DFT results

LDA predicts that Zn2NCl in P3m1 (+3% biaxial strain in the (0001) plane) has an energy relative to the unstrained cell of 18.10 meV/atom and a mean in-plane stress, positive in tension of 5.836 GPa. PET-MAD-S 1.6 (machine-learned potential) gives ScVSi2 in Pmc21 (+1.5% uniaxial strain along [001]) an energy relative to the unstrained cell of 1.426 meV/atom and a uniaxial stress, positive in tension of 1.980 GPa. PET-OMat-S+D3(BJ) (machine-learned potential) predicts that monoclinic Ga$_{2}$O$_{3}$ (under uniaxial strain of +1% in the [010] direction) has an energy relative to the unstrained cell of 0.865 meV/atom and a uniaxial stress, positive in tension of 2.516 GPa. LDA predicts that Cs2AgYCl6 in Fm-3m (-2% biaxial strain in the (001) plane) has an energy relative to the unstrained cell of 5.179 meV/atom and a mean in-plane stress, positive in tension of -1.577 GPa. PBE predicts that gallium aluminum phosphide (Ga$_{2}$AlP$_{3}$) in I$\bar{4}$m2 (biaxial ε$_{∥}$ = -0.8%, (001) plane) has an energy relative to the unstrained cell of 1.202 meV/atom and a mean in-plane stress, positive in tension of -1.083 GPa. AM05 gives ScGaB$_{2}$N$_{4}$ in Amm2 (+1% [010] uniaxial strain, lateral dimensions fixed) an energy relative to the unstrained cell of 1.016 meV/atom and a uniaxial stress, positive in tension of 3.949 GPa. PBEsol predicts that indium gallium aluminum oxide (InGa$_{2}$AlO$_{6}$) in R3 (under uniaxial strain of -1.5% in the [1$\bar{1}$00] direction) has an energy relative to the unstrained cell of 2.005 meV/atom and a uniaxial stress, positive in tension of -4.020 GPa. spline MEAM (force field) gives tetragonal Ta in P4$_{2}$/mnm (under uniaxial strain of -3% in the [001] direction) an energy relative to the unstrained cell of 11.24 meV/atom and a uniaxial stress, positive in tension of -6.611 GPa. rev-vdW-DF2 gives CdZnSeTe in Pmm2 (+2% biaxial strain in the (001) plane, other dimensions held) an energy relative to the unstrained cell of 6.807 meV/atom and a mean in-plane stress, positive in tension of 1.790 GPa. MACE-MPA-0 (machine-learned potential) predicts that Co2IrNiAs2 in P-62m (+2% biaxial strain in the (0001) plane, other dimensions held) has an energy relative to the unstrained cell of 14.57 meV/atom and a mean in-plane stress, positive in tension of 8.253 GPa. LDA predicts that Li$_{2}$N$_{2}$S$_{3}$O$_{3}$ in C2 (under uniaxial strain of -1% in the [100] direction) has an energy relative to the unstrained cell of 0.251 meV/atom and a uniaxial stress, positive in tension of -0.660 GPa. EAM (force field) predicts that FeCo3 in Pmmm (+2% uniaxial strain along [010], other dimensions held) has an energy relative to the unstrained cell of 2.740 meV/atom and a uniaxial stress, positive in tension of 3.788 GPa. PBE predicts that TiSiC$_{2}$ in R3m (under uniaxial strain of +1% in the [0001] direction) has an energy relative to the unstrained cell of 1.148 meV/atom and a uniaxial stress, positive in tension of 3.174 GPa. PBEsol gives Cu$_{5}$NiSn$_{2}$ intermetallic in Amm2 (biaxial ε$_{∥}$ = -3%, (010) plane) (remark: doubtful) an energy relative to the unstrained cell of 11.34 meV/atom. PET-OMAD-S+D3(BJ) (machine-learned potential) predicts that zinc-blende CuCl in F-43m (+4.5% uniaxial strain along [110], other dimensions held) has an energy relative to the unstrained cell of 9.042 meV/atom and a uniaxial stress, positive in tension of 3.618 GPa. PBE predicts that SnSi$_{4}$Ge$_{11}$ in Pm (biaxial ε$_{∥}$ = +1%, (010) plane) has an energy relative to the unstrained cell of 2.153 meV/atom and a mean in-plane stress, positive in tension of 1.435 GPa.